Calculated properties

With HSE06 + spin-orbit coupling, we obtain for holes in NaH [Fm-3m] a thermopower S with 1e+18 carriers/cm³ at 300 K of 734 μV/K, a thermopower S with 1e+19 carriers/cm³ at 300 K of 536 μV/K, a thermopower S with 1e+20 carriers/cm³ at 300 K of 340 μV/K and a thermopower S with 1e+21 carriers/cm³ at 300 K of 165 μV/K.
Calculations on conduction electrons in BiLaO₃ [R3c] with r2SCAN + spin-orbit coupling yield a maximum PF/τ at 300 K of 20 ×10¹⁰ W/(m K² s), a maximum PF/τ at 600 K of 32 ×10¹⁰ W/(m K² s) and a maximum PF/τ at 900 K of 38 ×10¹⁰ W/(m K² s).
Calculations on F₃IO [P2₁2₁2₁] with r2SCAN and r2SCAN+rVV10 yield a refractive index for polarisation parallel to the a-axis of 1.754, a refractive index for light polarized along the b axis of 1.663 and a refractive index n_c (E ∥ c) of 1.745.
With hybrid DFT (HSE06), we obtain for AlFeO₆Te [P3̄1c] a high-frequency dielectric constant of 4.29, an index of refraction of 2.07, a birefringence of 0.018, a normal-incidence reflectivity from ε_∞ of 0.121 and an electronic contribution to the polarizability of 11.5 Å³ per formula unit.